Calculated properties

| formula | system | method | remark | result |
|---|---|---|---|---|
| bare Ru(0001) surface | Cl atom (bonded to Si) of intact adsorbed Si(nPr)Cl3, coverage 0.99 per nm² | r2SCAN ΔSCF on r2SCAN+rVV10 geometries | its lab check passed, but had no case like this; at best metastable, as a reacted form is lower; the hole is probably overscreened in this small cell; a charge-transfer final state, so the main line may lie higher | Fermi-referenced Cl 2p3/2 XPS binding energy calibrated to a single measured peak 200.68 eV |
| bare Rh(111) surface | Cl atom (in AlCl2; bonded to Al) of the adsorbed product of the step AlCl3 → AlCl2* + Cl*, coverage 1.01 per nm² | PBEsol ΔSCF on r2SCAN+rVV10 geometries | its lab check passed, but had no case like this; the product may have lower forms | Fermi-referenced Cl 2p3/2 XPS binding energy calibrated to a single measured peak 198.32 eV |
| bare Ir(111) surface | Cl atom (in Cl3MoO; bonded to Mo, and to Ir of the surface; Cl-Mo 2.51 Å, Cl-surface Ir 2.40 Å) of reacted MoOCl4 (split into Cl3MoO (on Ir) and Cl (on Ir)), coverage 0.98 per nm² | PBEsol ΔSCF on r2SCAN+rVV10 geometries | its lab check passed, but had no case like this; other products may be lower | Fermi-referenced Cl 2p3/2 XPS binding energy calibrated to a single measured peak 198.31 eV |
| clean α-Al2O3(0001) | Cl atom (bonded to Al of the surface; Cl-surface Al 2.13 Å) of reacted SiH2Cl2 (split into SiH2 (on O) and 2 × Cl (on Al)), coverage 0.73 per nm² | r2SCAN ΔSCF on r2SCAN+rVV10 geometries | its lab check passed, but had no case like this; other products may be lower | E_B(Cl 2p3/2) (adsorbate-free surface E_vac = 0, calibrated to one experimental line) 202.83 eV |
| bare NiAl(110) | Cl atom (bonded to Si) of intact adsorbed SiH3Cl, coverage 1.08 per nm² | RPBE ΔSCF on r2SCAN+rVV10 geometries | its lab check passed, but had no case like this; partly dissociated, with a bond stretched by over 18%; at best metastable, as a reacted form is lower | Fermi-referenced Cl 2p3/2 XPS binding energy calibrated to a single measured peak 199.04 eV |
| F-terminated Si(100)-(2×1) (one F per dimer atom) | Cl atom (in AlCl2; bonded to Al; Cl-Al 2.07 Å) of reacted AlCl3 (split into AlCl2F (with F from the slab, on F) and Cl (on Si)), coverage 0.85 per nm² | PBEsol ΔSCF on r2SCAN+rVV10 geometries | its lab check passed, but had no case like this; other products may be lower | E_B(Cl 2p3/2) (adsorbate-free surface E_vac = 0, calibrated to one experimental line) 205.12 eV |
| hydroxylated m-HfO2(-111) with terminal and bridging OH coverages of 2.3 and 2.3 nm⁻² | Cl atom (bonded to Zr, and to Hf of the surface; one of 2 alike) of intact adsorbed ZrCl4, coverage 0.76 per nm² | PBEsol ΔSCF on r2SCAN+rVV10 geometries | its lab check passed, but had no case like this; at best metastable, as a reacted form is lower; a bond of the surface opens | E_B(Cl 2p3/2) (adsorbate-free surface E_vac = 0, calibrated to one experimental line) 203.72 eV |
| bare Mo(110) surface | Cl atom (bonded to Si, and to Mo of the surface; one of 3 alike) of intact adsorbed SiCl4, coverage 0.89 per nm² | r2SCAN ΔSCF on r2SCAN+rVV10 geometries | its lab check passed, but had no case like this; at best metastable, as a reacted form is lower | Fermi-referenced Cl 2p3/2 XPS binding energy calibrated to a single measured peak 200.88 eV |
| α-cristobalite SiO2(101) with 4.9 single silanols per nm² | Cl atom (in BClHO; bonded to B) of the adsorbed product of the step O-BCl2* + H2O → O-BCl(OH)* + HCl (earlier: BCl3 binds at O-H and loses Cl as HCl), coverage 0.61 per nm² | r2SCAN ΔSCF on r2SCAN+rVV10 geometries | its lab check passed, but had no case like this; the product may have lower forms | E_B(Cl 2p3/2) (adsorbate-free surface E_vac = 0, calibrated to one experimental line) 205.78 eV |
| bare NiSi (010) substrate (Pnma axes, b < a, c) | Cl atom (bonded to Ti, and to Si of the surface; one of 2 alike) of intact adsorbed TiCl4, coverage 0.89 per nm² | RPBE ΔSCF on r2SCAN+rVV10 geometries | its lab check passed, but had no case like this; the thin slab distorts; the surface is metastable, as it has a lower form; may be in another magnetic state; at best metastable, as a reacted form is lower | Fermi-referenced Cl 2p3/2 XPS binding energy calibrated to a single measured peak 199.22 eV |
| TiN(111) covered by 2/3 ML O + 1/3 ML OH, both on the N sites that continue the bulk lattice | Cl atom (in Cl3Hf; bonded to Hf; one of 3 alike) of the adsorbed product of the step O-H* + HfCl4 → O-HfCl3* + HCl, coverage 1.08 per nm² | r2SCAN ΔSCF on r2SCAN+rVV10 geometries | its lab check passed, but had no case like this; an idealized termination; the product may have lower forms | Fermi-referenced Cl 2p3/2 XPS binding energy calibrated to a single measured peak 198.57 eV |
| β-Si3N4 (0001) facet functionalized with NH2 at 6.0/nm² and NH at 6.0/nm² | Cl atom (in AlClH2N; bonded to Al; accepting an H bond from N) of the adsorbed product of the step N-AlMeCl* + NH3 → N-AlCl(NH2)* + CH4 (earlier: AlMe2Cl monomer binds at N-H and loses Me as CH4), coverage 0.67 per nm² | r2SCAN ΔSCF on r2SCAN+rVV10 geometries | its lab check passed, but had no case like this; the product may have lower forms | E_B(Cl 2p3/2) (adsorbate-free surface E_vac = 0, calibrated to one experimental line) 202.55 eV |